First-principles data

Calculations on C14H14INO (space group P21) with r2SCAN+rVV10 yield a mean net atomic charge of C from Bader analysis of 0.11 e, a mean net atomic charge of H from Bader analysis of 0.07 e, a mean net atomic charge of O from Bader analysis of -1.21 e, a mean net atomic charge of N from Bader analysis of -1.36 e and a mean net atomic charge of I from Bader analysis of 0.09 e.
With r²SCAN, we obtain for Ca3Mn2N4 (space group Pnna) a mean net atomic charge of Ca from Bader analysis of 1.44 e, a mean net atomic charge of Mn from Bader analysis of 1.17 e and a mean net atomic charge of N from Bader analysis of -1.66 e.
With r²SCAN, we obtain for Sr5InGa5 (space group P-6m2) a mean net atomic charge of Sr from Bader analysis of 1.24 e, a mean net atomic charge of In from Bader analysis of -2.33 e and a mean net atomic charge of Ga from Bader analysis of -0.78 e.
With r2SCAN+rVV10, we obtain for NaCl-type lanthanum monoselenide a mean net atomic charge of La from Bader analysis of 1.54 e and a mean net atomic charge of Se from Bader analysis of -1.54 e.
Calculations on ZrCoPt2 (space group P4/mmm) with r²SCAN yield a mean net atomic charge of Zr from Bader analysis of 1.83 e, a mean net atomic charge of Co from Bader analysis of 0.12 e and a mean net atomic charge of Pt from Bader analysis of -0.98 e.
With r²SCAN, we obtain for Na4CrTi3S8 (space group R3m) a mean net atomic charge of Na from Bader analysis of 0.86 e, a mean net atomic charge of Cr from Bader analysis of 1.43 e, a mean net atomic charge of Ti from Bader analysis of 1.73 e and a mean net atomic charge of S from Bader analysis of -1.26 e.
With r²SCAN, we obtain for SrLaIrO6 (space group P-31c) a mean net atomic charge of Sr from Bader analysis of 1.67 e, a mean net atomic charge of La from Bader analysis of 2.18 e, a mean net atomic charge of Ir from Bader analysis of 2.42 e and a mean net atomic charge of O from Bader analysis of -1.05 e.
Calculations on MgNb3Fe8 (space group R3m) with r²SCAN yield a mean net atomic charge of Mg from Bader analysis of 1.57 e, a mean net atomic charge of Nb from Bader analysis of 0.81 e and a mean net atomic charge of Fe from Bader analysis of -0.50 e.
With r²SCAN, we obtain for Mo3Rh3Pt2 (space group Pmmm) a mean net atomic charge of Mo from Bader analysis of 0.86 e, a mean net atomic charge of Rh from Bader analysis of -0.31 e and a mean net atomic charge of Pt from Bader analysis of -0.83 e.
With r²SCAN, we obtain for Ca2Pt4Zn3Ga (space group P-4m2) a mean net atomic charge of Ca from Bader analysis of 1.47 e, a mean net atomic charge of Pt from Bader analysis of -1.14 e, a mean net atomic charge of Zn from Bader analysis of 0.35 e and a mean net atomic charge of Ga from Bader analysis of 0.55 e.
Calculations on Fe3Pd12Ga (space group P4/mmm) with r²SCAN yield a mean net atomic charge of Fe from Bader analysis of 0.85 e, a mean net atomic charge of Pd from Bader analysis of -0.27 e and a mean net atomic charge of Ga from Bader analysis of 0.67 e.
Calculations on TiZn2Sn (space group P4/mmm) with r²SCAN yield a mean net atomic charge of Ti from Bader analysis of 1.15 e, a mean net atomic charge of Zn from Bader analysis of -0.29 e and a mean net atomic charge of Sn from Bader analysis of -0.58 e.